Simulation summary

1. polar orthorhombic ZrO2 (space group Pca2_1) with 6.25% of the cations replaced by In and 6.25% by Ta, unstressed, one Zr28In2Ta2O64 special quasi-random structure, single-domain, long axis labelled 1, positive 3 along the polarization relative to the fluorite parent phase: LDA (remark: not checked against measurements) elastic tensor component C11 386 GPa, elastic tensor component C22 387 GPa, elastic tensor component C33 368 GPa, elastic tensor component C23 133 GPa, elastic tensor component C13 122 GPa, elastic tensor component C12 161 GPa
2. bare RuAl(110), surface Ru atom (bonded to H, 6 Al and 4 Ru, and to C and Ga of the adsorbate; 0.2 Å above the adsorbate-free surface's top heavy atom) beside intact adsorbed GaEt3, coverage 1.00 per nm²: r2SCAN ΔSCF on r2SCAN+rVV10 geometries (remark: its lab check passed, but had no case like this; partly dissociated, with a bond stretched by over 18%; at best metastable, as a reacted form is lower) Ru 3d5/2 relative binding energy (substrate line set to zero) 0.13 eV, initial-state contribution to the Ru 3d5/2 core-level shift relative to the substrate peak 0.23 eV, Ru 3d5/2 final-state shift vs. the substrate line -0.10 eV
3. gas-phase reaction Hf(CH3O)(MeCp)2(CH3) → Hf(HCHO)(MeCp)2 + CH4: r2SCAN+rVV10//PBE0-D3(BJ) (remark: the same calculation in ωB97M-V missed its lab check on main-group barriers) activation enthalpy ΔH‡ at 298 K, one step 139.1 kJ mol⁻¹
4. gas-phase dissociative electron attachment e⁻ + InCpMe → InMe⁻ + Cp: B2GP-PLYP-D3(BJ)//ωB97X-D3(BJ) (remark: not checked against measurements) thermodynamic threshold energy at 0 K 1.14 eV
5. the Σ89 (13 3 0)[001] symmetric tilt grain boundary in bcc Mo: r²SCAN (remark: not checked against measurements) separation energy per unit area with respect to the crystal's relaxed free surfaces 4.75 J/m², work of separation of the perfect crystal along the grain boundary planes 6.85 J/m²
6. elemental silicon, interstitial Ag (Ag_i), defect charge of +1: r²SCAN Ag self-force constant (same in all directions) 5.5 eV/Å²
7. sulfur incorporated at one Si lattice site 4.4 Å beneath the Si-terminated (112) surface of WSi2 (tetragonal): r2SCAN+rVV10 on rescaled rev-vdW-DF2 geometries (remark: the same calculation in rev-vdW-DF2 missed its lab check on pure metals) substitution energy of S for Si (S referenced to gas-phase H2S minus H2, Si to solid Si) 1.22 eV
8. gaseous Fe(dmbd), name: (2,3-dimethylbutadiene)iron: PBE0-D3(BJ)//ωB97X-D3(BJ) (remark: not checked against measurements) vertical IP 6.49 eV, adiabatic IE 6.15 eV, vertical first electron affinity 0.38 eV
9. monoclinic zirconium(IV) oxide, C incorporated on the O sublattice (C_O), charge +1, spin 1/2, on the O site with 3 Zr at a mean 2.09 Å, about C1 symmetry, nucleus: Zr with 7 O at 2.04 to 2.31 Å, 3.22 Å from the atom with the most spin: r2SCAN on HSE06 geometries (remark: this charge is never the stable one; the isotropic part is numerically unsure by about 3 MHz; the isotropic part lacks core polarization; in a test radical the isotropic part was over 25% off the all-electron value) ⁹¹Zr isotropic hyperfine coupling constant -11.4 MHz
10. scission of surface-bound CCHC into surface-bound CHC and a carbon adatom on Ni(111): r2SCAN+rVV10//rev-vdW-DF2 (remark: the same calculation in rev-vdW-DF2 missed its lab check) reaction barrier measured from the adsorbed reactant 1.19 eV
11. tetragonal (P42/nmc) ZrO2 with Ge on 6.25% of the cation sites and uncompensated vacancies on 1.56% of the O sites, stress-free, one quasi-random Zr30Ge2O63 cell: r2SCAN+rVV10 Bader charge of Ge (average) 1.92 e, Bader charge of Zr (average) 2.69 e, Bader charge of O (average) -1.34 e
12. free-standing (001) slab of monoclinic (P21/c) HfO2 with 5 cation layers, uncovered surfaces: one-shot HSE06 on r2SCAN+rVV10 orbitals and geometries (remark: this method missed its lab check; the k-mesh can miss a band edge) ionisation energy from the bulk band edge (mean of both faces) 8.52 eV